{"formula": "Co5W", "sg": "P-62m, #189", "xc": "DFT-r2SCAN", "reflectance (450 nm) [%]": 60, "reflectance (550 nm) [%]": 61, "reflectance (633 nm) [%]": 58, "reflectance (650 nm) [%]": 58}
{"formula": "Ti2ScN2", "sg": "Immm, #71", "xc": "DFT-r2SCAN", "reflectance (450 nm) [%]": 45, "reflectance (550 nm) [%]": 42, "reflectance (633 nm) [%]": 44, "reflectance (650 nm) [%]": 45}
{"formula": "Nb4Ti2Ge5", "sg": "Ibam, #72", "xc": "DFT-r2SCAN", "reflectance (450 nm) [%]": 49, "reflectance (550 nm) [%]": 49, "reflectance (633 nm) [%]": 49, "reflectance (650 nm) [%]": 49}
{"formula": "Sc2PTe", "sg": "R3m", "xc": "DFT-r2SCAN", "reflectance (450 nm) [%]": 40, "reflectance (550 nm) [%]": 38, "reflectance (633 nm) [%]": 37, "reflectance (650 nm) [%]": 39}
{"formula": "Al3AgSr2", "sg": "Cm, #8", "xc": "DFT-r2SCAN", "reflectance (450 nm) [%]": 56, "reflectance (550 nm) [%]": 58, "reflectance (633 nm) [%]": 56, "reflectance (650 nm) [%]": 54}
{"formula": "BiAgMg2", "sg": "P4/mmm, #123", "xc": "DFT-r2SCAN", "reflectance (450 nm) [%]": 60, "reflectance (550 nm) [%]": 61, "reflectance (633 nm) [%]": 65, "reflectance (650 nm) [%]": 66}
{"formula": "Zn5Ni3", "sg": "I4/mmm, #139", "xc": "DFT-r2SCAN", "reflectance (450 nm) [%]": 44, "reflectance (550 nm) [%]": 47, "reflectance (633 nm) [%]": 59, "reflectance (650 nm) [%]": 61}
{"formula": "Sn2InAg8", "sg": "C2/m, #12", "xc": "DFT-r2SCAN", "reflectance (450 nm) [%]": 66, "reflectance (550 nm) [%]": 67, "reflectance (633 nm) [%]": 68, "reflectance (650 nm) [%]": 68}
{"formula": "Y3Rh2Ir", "sg": "P-3m1", "xc": "DFT-r2SCAN", "reflectance (450 nm) [%]": 33, "reflectance (550 nm) [%]": 49, "reflectance (633 nm) [%]": 60, "reflectance (650 nm) [%]": 62}
{"formula": "Sn2RhNiBa", "sg": "I-4m2, #119", "xc": "DFT-r2SCAN", "reflectance (450 nm) [%]": 41, "reflectance (550 nm) [%]": 45, "reflectance (633 nm) [%]": 47, "reflectance (650 nm) [%]": 45}
{"formula": "Zn8As5P", "sg": "F-43m, #216", "xc": "DFT-r2SCAN", "reflectance (450 nm) [%]": 38, "reflectance (550 nm) [%]": 32, "reflectance (633 nm) [%]": 27, "reflectance (650 nm) [%]": 28}
{"formula": "SnCu2", "sg": "Fd-3m, #227", "xc": "DFT-r2SCAN", "reflectance (450 nm) [%]": 73, "reflectance (550 nm) [%]": 74, "reflectance (633 nm) [%]": 75, "reflectance (650 nm) [%]": 75}
{"formula": "manganese aluminum (MnAl)", "sg": "Pnma, #62", "xc": "DFT-r2SCAN", "reflectance (450 nm) [%]": 49, "reflectance (550 nm) [%]": 48, "reflectance (633 nm) [%]": 51, "reflectance (650 nm) [%]": 52}
{"formula": "CuNbSi", "sg": "I4/mmm, #139", "xc": "DFT-r2SCAN", "reflectance (450 nm) [%]": 48, "reflectance (550 nm) [%]": 51, "reflectance (633 nm) [%]": 52, "reflectance (650 nm) [%]": 52}
{"formula": "ditungsten trinitride (W2N3)", "sg": "Cm, #8", "xc": "DFT-r2SCAN", "reflectance (450 nm) [%]": 42, "reflectance (550 nm) [%]": 42, "reflectance (633 nm) [%]": 41, "reflectance (650 nm) [%]": 41}
{"formula": "Al8LaCa3", "sg": "R3m, #160", "xc": "DFT-r2SCAN", "reflectance (450 nm) [%]": 59, "reflectance (550 nm) [%]": 59, "reflectance (633 nm) [%]": 60, "reflectance (650 nm) [%]": 60}
{"formula": "Zn2Mg2BaGe2", "sg": "R-3m, #166", "xc": "DFT-r2SCAN", "reflectance (450 nm) [%]": 57, "reflectance (550 nm) [%]": 51, "reflectance (633 nm) [%]": 53, "reflectance (650 nm) [%]": 53}
{"formula": "Cu2IrCa2", "sg": "C2/c, #15", "xc": "DFT-r2SCAN", "reflectance (450 nm) [%]": 51, "reflectance (550 nm) [%]": 54, "reflectance (633 nm) [%]": 52, "reflectance (650 nm) [%]": 52}
{"formula": "Ir2MgPa2", "sg": "P4/mbm, #127", "xc": "DFT-r2SCAN", "reflectance (450 nm) [%]": 50, "reflectance (550 nm) [%]": 56, "reflectance (633 nm) [%]": 55, "reflectance (650 nm) [%]": 56}
{"formula": "Fe5Y", "sg": "F-43m, #216", "xc": "DFT-r2SCAN", "reflectance (450 nm) [%]": 59, "reflectance (550 nm) [%]": 60, "reflectance (633 nm) [%]": 63, "reflectance (650 nm) [%]": 64}
{"formula": "Pt2ZrSc", "sg": "Amm2, #38", "xc": "DFT-r2SCAN", "reflectance (450 nm) [%]": 52, "reflectance (550 nm) [%]": 48, "reflectance (633 nm) [%]": 48, "reflectance (650 nm) [%]": 48}
{"formula": "Cu4Pd8Sr", "sg": "I4/mmm, #139", "xc": "DFT-r2SCAN", "reflectance (450 nm) [%]": 51, "reflectance (550 nm) [%]": 54, "reflectance (633 nm) [%]": 56, "reflectance (650 nm) [%]": 57}
{"formula": "Fe3Mg3O8", "sg": "R-3m, #166", "xc": "r2SCAN+U", "reflectance (450 nm) [%]": 17, "reflectance (550 nm) [%]": 13, "reflectance (633 nm) [%]": 11, "reflectance (650 nm) [%]": 11}
{"formula": "Ca8Pd2Bi", "sg": "C2/m", "xc": "DFT-r2SCAN", "reflectance (450 nm) [%]": 42, "reflectance (550 nm) [%]": 45, "reflectance (633 nm) [%]": 58, "reflectance (650 nm) [%]": 59}